initially clean GaAs(110) with 1.5 Cl atoms added per nm², recoil ejection of GaCl from the surface, 1.35 nm² cell, 0 K, one simulation of a 5.022 eV kick along the outward normal to the whole GaCl unit, which is anchored by 3 Ga-As bonds and whose Ga sits 1.79 Å below the top atom / r2SCAN molecular dynamics / largest substrate-atom displacement u_max at the instant the emitted GaCl gets clear: 0.65 Å
initially bare Ge(100), with buckled dimers (p(2×2)), then modified (added Br: 1.6 per nm²), recoil ejection of GeBr from the surface, kick along the outward normal to the group GeBr as a whole, which has 3 Ge-Ge bonds to the surface and whose Ge lies 2.18 Å below the highest atom, 1.28 nm² cell at 0 K, one trajectory after a recoil of 6.775 eV / r2SCAN molecular dynamics / largest substrate-atom displacement u_max at the instant the emitted GeBr gets clear: 1.25 Å
zinc-blende ZnS(110), with one H2S for each top Zn, a third of them split into SH and H, recoil ejection of H2S from the surface, one run with H2S recoiling as a unit at an initial 0.8605 eV along the outward normal, bound to the surface by 1 S–Zn bond, its S starting 0.76 Å below the uppermost atom, 1.22 nm² supercell at 0 K / r2SCAN molecular dynamics / largest substrate-atom displacement u_max at the instant the emitted H2S gets clear: 0.48 Å
hydroxylated MgO(111), with 13.1 bridging OH per nm², recoil ejection of OH from the surface, 0.91 nm² cell, 0 K, one simulation of a 6.9 eV kick along the outward normal to the whole OH unit, which is anchored by 3 O-Mg bonds and whose O sits 0.96 Å below the top atom / r2SCAN molecular dynamics (remark: the fragment may still share charge with the slab where its flight was stopped) / largest substrate-atom displacement u_max at the instant the emitted OH gets clear: 0.22 Å
reconstructed clean monoclinic HfO2(001) in which each replaced O then gave way to 2 F, at 11.4 per nm², recoil ejection of HfF4 from the surface, Hf at z_top − 1.22 Å (z_top = highest atom), HfF4 kicked as one unit along the outward normal with its shared ligands, bonded to the surface via 2 Hf-O, 1 Hf-F and 4 F-Hf, A = 1.06 nm², T = 0 K, 19.1 eV recoil, single trajectory / r2SCAN molecular dynamics (remark: may be off, as the trajectory didn't conserve energy well) / largest substrate-atom displacement u_max at the instant the emitted HfF4 gets clear: 4.91 Å
Si(111) with one Si-H bond per outermost atom, of which 0.9 per nm² are converted to Si-Br, recoil ejection of SiBr from the surface, SiBr with 3 Si-Si bonds to the surface given 18.78 eV of translational energy straight out along the normal, its Si starting 2.26 Å under the highest atom, single run in a 1.15 nm² cell at 0 K / r2SCAN molecular dynamics / largest substrate-atom displacement u_max at the instant the emitted SiBr gets clear: 0.39 Å
initially clean TiN(100) with 22.4 H atoms added per nm², recoil ejection of NH3 from the surface, one run with NH3 recoiling as a unit at an initial 1.163 eV along the outward normal, bound to the surface by 1 N–Ti bond, its N starting 0.64 Å below the uppermost atom, 0.71 nm² supercell at 0 K / r2SCAN molecular dynamics (remark: may be off, as the trajectory didn't conserve energy well) / largest substrate-atom displacement u_max at the instant the emitted NH3 gets clear: 0.18 Å
H-terminated Si0.5Ge0.5(100)-(2×1), one H per dimer atom, with added O at 3.3 nm⁻², recoil ejection of SiHO from the surface, Si at z_top − 1.36 Å (z_top = highest atom), SiHO kicked as one unit along the outward normal with its shared ligands, bonded to the surface via 1 Si-Ge, 1 Si-O and 1 O-Si, A = 1.22 nm², T = 0 K, 11.79 eV recoil, single trajectory / r2SCAN molecular dynamics / largest substrate-atom displacement u_max at the instant the emitted SiHO gets clear: 0.93 Å